crystal	space group	method	result
Au1 In1 Ti6	Pm-3, no. 200	PBEsol	rigidity modulus 70 GPa; Young's modulus 179 GPa
B2 Cr2 Si1	Cmmm, no. 65	r2SCAN	magnetic moment per atom 0.00 μB/atom